vdW-DF2 gives CH3 on clean Rh(111) (molecularly adsorbed at 1.01 per nm²) (remark: the same calculation in r2SCAN+rVV10 missed its lab check) an adsorption energy (negative if bound) of -1.65 eV.
r2SCAN+rVV10 predicts that wurtzite-type ZnO containing Si at 2.08% of cation sites and charge-balancing cation vacancies at 2.08% of cation sites (0 GPa, Zn46SiO48 quasirandom supercell, single configuration) has a mean BEC of Zn perpendicular to c of 2.08 e, a mean Z*∥(Zn), parallel to c of 2.13 e, a mean BEC of Si perpendicular to c of 3.17 e, a mean Z*∥(Si), parallel to c of 3.44 e, a mean BEC of O perpendicular to c of -2.06 e and a mean Z*∥(O), parallel to c of -2.11 e.
r2SCAN gives N at the Σ3 (111)[1-10] STGB in bcc Mo (1.45 solutes per nm² of boundary) (remark: this method missed its lab check) a segregation energy at the most stable site, relative to the most stable site in bulk Mo (negative = bound) of -2.46 eV.
scalar-relativistic ωB97M-V gives a two-atom system of uncharged N and Mo in free space (lowest-lying state found, central collision (b = 0), energy in the centre-of-mass frame) (remark: not checked against measurements) a r_min at 1 eV of 1.269 Å, a r_min at 3 eV of 1.232 Å, a r_min at 10 eV of 1.142 Å, a r_min at 30 eV of 1.005 Å, a r_min at 100 eV of 0.816 Å and a r_min at 300 eV of 0.627 Å.